Computed values

| Formula | Symmetry | Method | Result |
|---|---|---|---|
| Sc3MgZn4 | I4/mmm | r2SCAN | mean ε2 over 800–2500 nm (interband only, no Drude term) 35 |
| AgCu2Sn | Fm-3m | r2SCAN | electronic density of states at the Fermi level N(EF) 0.21 per eV per atom |
| ErScS3 | Pnma | r2SCAN | shear modulus 39.4 GPa; Young's modulus (Y) 102 GPa; transverse contraction ratio 0.29; mass density 4.89 g/cc; incompressibility K 79.2 GPa; universal anisotropy 0.68 |
| CrLi3Mn3O8 | C2/m | r²SCAN+U | formation energy from the elements -2.12 eV/atom |
| CoPd3Cu | C2/m | r2SCAN | shortest Co–Co distance 2.43 Å; first-neighbor distance r(Co–Pd) 2.53 Å; shortest Cu–Cu distance 2.59 Å; first-neighbor distance r(Pd–Cu) 2.60 Å |
| Co2Ga4NiY | R-3m | r2SCAN | formation energy from the elements -0.37 eV/atom |
| SbTe5Y5 | C2/m | HSE06 | calculated electronic band gap Eg with SOC included 0.00 eV |
| Al2IrPdSr | P4/nmm | r2SCAN | 4d-projected local density of states at the Fermi level per eV per strontium atom 0.33; 5d-projected local density of states at the Fermi level per eV per iridium atom 0.41; 4d-projected local density of states at the Fermi level per eV per palladium atom 0.24; 3p-projected local density of states at the Fermi level per eV per aluminum atom 0.47 |
| InK2O6Pu | Fm-3m | r2SCAN | magnitude of the Pu spin magnetic moment with spin-orbit coupling 1.08 μB |
| Cr8Ir | I4/mmm | r2SCAN | 3d-projected local density of states at the Fermi level per eV per chromium atom 0.62; 5d-projected local density of states at the Fermi level per eV per iridium atom 1.81 |
| Al2HfSc5 | Pbam | r2SCAN | net magnetization 0.24 T; spin polarization at EF 26 % |
| Y3Mg2VS8 | R-3m | r2SCAN | bulk modulus 69 GPa |
| Ga2HfSc | P4/mmm | r2SCAN | unscreened Drude plasma energy 5.22 eV; smallest principal Drude plasma energy ħω_p 4.47 eV; lowest-energy plasmon 15.79 eV; solar absorptivity of the opaque material 45 %; daylight transmittance of a 10 nm film 24 %; width of the hyperbolic frequency range 0.00 eV |
| Ba4Ir | Fdd2 | r2SCAN | formation energy from the elements -0.20 eV/atom |
| Co4Ge6Ti | I-42m | r2SCAN | L* (CIELAB colour) 74; colour parameter a* 0.00; CIELAB yellow-blue coordinate b* 0.00; C* value in CIELAB color space 0.00 |
| AsCHfTa | P-3m1 | r2SCAN | average QTAIM atomic volume of Hf 12.5 Å³; average QTAIM atomic volume of Ta 12.5 Å³; average QTAIM atomic volume of C 13.2 Å³; average QTAIM atomic volume of As 21.4 Å³ |
| Ga12IrSc4 | Im-3m | r2SCAN | optical absorption per unit volume of a small spherical particle in water between 400 and 700 nm 14 μm²/μm³; optical absorption per unit volume of a small spherical particle in water between 700 and 1350 nm 3.8 μm²/μm³ |
| BLaRh3Sn | Cmcm | r2SCAN | absorptive part of the interband relative permittivity at 3 eV 13; absorptive part of the interband relative permittivity at 5 eV 7.1 |
| Ba2BiOsO6 | R-3 | r²SCAN shifted to the HSE06 gap | long-wavelength limit of the optical refractive index n∞ 2.41; high-frequency dielectric constant 5.80; n(589 nm) 2.60; long-wavelength birefringence 0.031; birefringence value (Δn) at λ = 589 nm 0.065; absorption threshold for vertical transitions at α = 1 μm⁻¹ 2.48 eV |
| BaRhZnGa | R3m | r2SCAN | formation energy from the elements -0.50 eV/atom |
| Ga5Ir4Ni | P4/mmm | r2SCAN | first-neighbor distance r(Ni–Ga) 2.51 Å; first-neighbor distance r(Ir–Ga) 2.60 Å |
| AuCdRbS2 | Pcca | r²SCAN+rVV10 | electron occupation of the 4p subshell per rubidium atom 6.0; centroid of the occupied Rb 4p PDOS (E_VBM = 0) -10.77 eV; electron occupation of the 4d subshell per cadmium atom 10; centroid of the occupied Cd 4d PDOS (E_VBM = 0) -8.05 eV; electron occupation of the 5d subshell per gold atom 9.6; centroid of the occupied Au 5d PDOS (E_VBM = 0) -3.29 eV |
| Cr2O11Te4 | P21/c | r²SCAN+U | formation energy from the elements -1.52 eV/atom |
| Ga2IrY8 | C2/m | r2SCAN | 46 component of the elastic stiffness tensor in Voigt notation 6.4 GPa |